Compound & Space group & System & Theory & Remark & Result \\
\hline
orthorhombic Hf2SnGeO8 & Pmmm & neutral Ge vacancy, 48-atom cell, μi = μi(pure element) & DFT-PBEsol & - & E_form 10.41 eV \\
SrMgLaIn & - & (110) film, about 14 Å thick, with Pb for the outermost In & DFT-PBEsol & - & density of states within about 0.2 eV of the Fermi energy 0.855 states/eV per atom \\
tetragonal Pd4NiAl5 & P4/mmm & (110) facet, film thickness 8.5 Å & BEEF-vdW & - & workfunction 4.95 eV \\
monoclinic Sr4Sn2PO7 & Cm & dopants close together & r2SCAN+D3(BJ) & - & defect pairing energy (negative when pairing is favourable) -4.218 eV \\
PbSnSSe & P21/m & (010) surface, 8.4 Å film & HSE12s & - & electron affinity (EA) 3.36 eV \\
ZrIrPtZn & I-4m2 & (100) surface, 4.1 Å film & DFT-r2SCAN & - & workfunction 4.13 eV \\
orthorhombic Mg6ZnGa & Fmmm & - & SG4 & - & density of states within about 0.4 eV of the Fermi energy 0.392 states/eV per atom \\
trigonal ordered Hf0.25Ti0.75Zn2 & P3m1 & neutral Ti vacancy (next to 3 Hf, 1 Ti and 12 Zn), cell size N_atoms = 36 & AM05 & - & density of states within about 0.4 eV of the Fermi energy 0.833 states/eV per atom; spin polarization ratio near the Fermi energy -4.86 %; M_tot per cell 8.142 Bohr magnetons; maximum spin magnetic moment on a single atom 0.949 Bohr magnetons \\
chalcopyrite AgAlS2 & - & Li replacing Al, 1-in-10 replacement & DFT-r2SCAN & - & a-axis lattice constant 5.706 Å; c 10.44 Å; average of the 4 shortest interatomic distances from the doping site 2.369 Å; ΔV/V (per-atom volumes) 0.080 % \\
trigonal NaBa2Ta3O9 & P-3m1 & neutral B interstitial, cell size N_atoms = 30 & rev-vdW-DF2 & - & density of states within about 0.4 eV of the Fermi energy 0.191 states/eV per atom \\
orthorhombic ZrTaC2 & Pmmn & - & DFT-HSE06 & doubtful: it includes the strain energy of another functional's geometry & formation energy -0.91 eV atom⁻¹ \\
orthorhombic BaMg5Pt2 & Immm & - & PET-OMat-S (machine-learned potential) & - & formation energy -0.58 eV atom⁻¹ \\